First-principles data

Formula  Space group  Theory  Magnetic moment [μB/atom]
AgFeS2  I-4  HSE06  0.00
Ti₆Co₄CuAg  I4/mmm  r2SCAN  0.42